Computed values

orthorhombic TiSi2 [Fddd, orthorhombic] (off-stoichiometric, +0.2 at.% Si, cell setting with c > b > a) was studied in RPBE + transition-state theory with r2SCAN vibrations (remark: the same calculation in r2SCAN missed its lab check on diffusion in compounds; leaves out a mechanism that could be faster; a lower path may exist), where its Arrhenius activation energy at 300 °C of the net-transport (not tracer) diffusivity of Si (along c) equals 1.70 eV, its log10 of the net-transport (not tracer) diffusivity of Si in cm²/s at 100 °C (along c) equals -25.6, its log10 of the net-transport (not tracer) diffusivity of Si in cm²/s at 300 °C (along c) equals -17.6 and its log10 of the net-transport (not tracer) diffusivity of Si in cm²/s at 400 °C (along c) equals -15.4.
orthorhombic PdSi [Pnma, orthorhombic] (stoichiometric compound) was studied in r2SCAN + transition-state theory with r2SCAN vibrations (remark: this method missed its lab check on diffusion in compounds; a lower path may exist), where its Arrhenius activation energy at 300 °C of the net-transport (not tracer) diffusivity of Si (along c) equals 1.92 eV, its log10 of the net-transport (not tracer) diffusivity of Si in cm²/s at 100 °C (along c) equals -27.1, its log10 of the net-transport (not tracer) diffusivity of Si in cm²/s at 300 °C (along c) equals -18.1, its log10 of the net-transport (not tracer) diffusivity of Si in cm²/s at 400 °C (along c) equals -15.5, its prefactor of the net-transport (not tracer) diffusivity of Si (along c) equals 0.06 cm²/s and its activation volume of the net-transport (not tracer) diffusivity of Si (along c) equals 0.91 atomic volumes.
Within r2SCAN + transition-state theory with r2SCAN vibrations, orthorhombic CaSi [Cmcm, orthorhombic] (0.2 at.% Si-rich) (remark: this method missed its lab check on diffusion in compounds; a lower path may exist; uses lower magnetic states in which it wasn't relaxed) is found to have a Arrhenius activation energy at 300 °C of the net-transport (not tracer) diffusivity of Si (along c) of 0.85 eV, a log10 of the net-transport (not tracer) diffusivity of Si in cm²/s at 100 °C (along c) of -18.2, a log10 of the net-transport (not tracer) diffusivity of Si in cm²/s at 300 °C (along c) of -14.2, a log10 of the net-transport (not tracer) diffusivity of Si in cm²/s at 400 °C (along c) of -13.1, a prefactor of the net-transport (not tracer) diffusivity of Si (along c) of 2e-07 cm²/s and an activation volume of the net-transport (not tracer) diffusivity of Si (along c) of 0.96 atomic volumes.
rhombohedral CaSi2 [R-3m, rhombohedral] (0.2 at.% Ca-rich) was studied in r2SCAN + transition-state theory with r2SCAN vibrations (remark: this method missed its lab check on diffusion in compounds; a lower path may exist), where its Arrhenius activation energy at 300 °C of the net-transport (not tracer) diffusivity of Si (in the basal plane) equals 0.62 eV, its log10 of the net-transport (not tracer) diffusivity of Si in cm²/s at 100 °C (in the basal plane) equals -11.2, its log10 of the net-transport (not tracer) diffusivity of Si in cm²/s at 300 °C (in the basal plane) equals -8.2, its log10 of the net-transport (not tracer) diffusivity of Si in cm²/s at 400 °C (in the basal plane) equals -7.4, its prefactor of the net-transport (not tracer) diffusivity of Si (in the basal plane) equals 0.002 cm²/s and its activation volume of the net-transport (not tracer) diffusivity of Si (in the basal plane) equals -0.10 atomic volumes.
Within r2SCAN + transition-state theory with r2SCAN vibrations, orthorhombic RhSi [Pnma, orthorhombic] (0.2 at.% Si-rich) (remark: this method missed its lab check on diffusion in compounds; a lower path may exist) is found to have a Arrhenius activation energy at 300 °C of the net-transport (not tracer) diffusivity of Si (along a) of 2.89 eV, a log10 of the net-transport (not tracer) diffusivity of Si in cm²/s at 100 °C (along a) of -41.4, a log10 of the net-transport (not tracer) diffusivity of Si in cm²/s at 300 °C (along a) of -27.8, a log10 of the net-transport (not tracer) diffusivity of Si in cm²/s at 400 °C (along a) of -24.0, a prefactor of the net-transport (not tracer) diffusivity of Si (along a) of 0.005 cm²/s and an activation volume of the net-transport (not tracer) diffusivity of Si (along a) of 0.31 atomic volumes.
orthorhombic ZrSi2 [Cmcm, orthorhombic] (stoichiometric compound) was studied in RPBE + transition-state theory with r2SCAN vibrations (remark: the same calculation in r2SCAN missed its lab check on diffusion in compounds; a lower path may exist), where its Arrhenius activation energy at 300 °C of the net-transport (not tracer) diffusivity of Si (along a) equals 2.20 eV, its log10 of the net-transport (not tracer) diffusivity of Si in cm²/s at 100 °C (along a) equals -30.5, its log10 of the net-transport (not tracer) diffusivity of Si in cm²/s at 300 °C (along a) equals -20.1 and its log10 of the net-transport (not tracer) diffusivity of Si in cm²/s at 400 °C (along a) equals -17.2.